Formula & Symmetry & Case & Method & Defect formation energy [eV] \\
\hline
Mg-Cu-Zn compound MgCu3Zn9 & P-1 & point defect V_Zn (q = 0) (14-fold site), supercell size: 26 atoms, reference: pure elements & PBEsol & 0.6 \\